Simulation summary

- Rh(fcc)/W(bcc, 7 ML)/Rh(fcc) stack in the (111)/(110)/(111) orientation, stack listed bottom to top, 6:5:6 surface unit cells, maximum strain 2.6%, twist between close-packed rows of successive crystals 19° then 19°, leads twinned: r²SCAN (remark: this method missed its lab check; an idealized interface; it has moments that may be an artifact) work of adhesion (between the W and the upper Rh) 5.26 J/m²
- fcc Rh(111) / Ir2Si-terminated MnP-type IrSi(101) junction, bottom layer first, 12 lower to 3 upper surface cells, strain at most 2.4%, close-packed rows parallel: r²SCAN (remark: this method missed its lab check; an idealized interface; it has moments that may be an artifact; a lower structure may exist) work of adhesion (between the lower Rh and the upper IrSi) 3.67 J/m²